First-principles data

InAl₃As₄ [P4̄3m, no. 215], As-site H, alloy with an ordered atomic arrangement by DD-RSH-CAM => transition level above valence band (+2/0) 0.75 eV, transition level below conduction band (+2/0) 1.51 eV
HZO (HfZrO₄) [Cmmm, no. 65], Zr-site W by HSE (remark: spin-orbit coupling matters here, and is left out; less sure for a partly filled d or f shell; a charge may not be stable; the carriers may be the host's own; the host's gap may be too narrow) => transition level above valence band (-1/-3) 5.28 eV, transition level below conduction band (-1/-3) 0.07 eV